PET-MAD-S 1.6 (machine-learned potential) predicts that LaPt4 (I4/mmm) has a formation enthalpy of -0.64 eV/atom. DFT (LDA) gives TaNb2W3 (P4/mmm) (remark: doubtful: it includes the strain energy of another functional's geometry) a formation enthalpy of -0.06 eV/atom. DFT (LDA) predicts that BeSiSb2 (I-42d) (remark: doubtful: it includes the strain energy of another functional's geometry) has a formation enthalpy of 0.09 eV/atom. r²SCAN+D3(BJ) predicts that BaZn2O3 (Immm) has a formation enthalpy of -2.07 eV/atom.